First-principles data

crystal, case, functional, remark, XPS chemical shift ΔE_b of the O 1s level relative to its mean in the defect-free film [eV]
a-InGaZnO4 at a low density of 5.24 g/cm³, "O atom (neighbours Ga at 1.89 Å (which has 4 O), Ga at 2.00 Å (3 O), In at 2.16 Å (5 O); 2.86 Å from the defect) at an O vacancy (charge 0; the missing O was bonded to 1 Ga and 2 Zn; nearest metals Ga at 1.4 Å, Zn at 1.6 Å, Zn at 2.4 Å, Zn at 3.2 Å and In at 3.5 Å)", r2SCAN ΔSCF, not checked against measurements; a learned potential made the glass, 0.03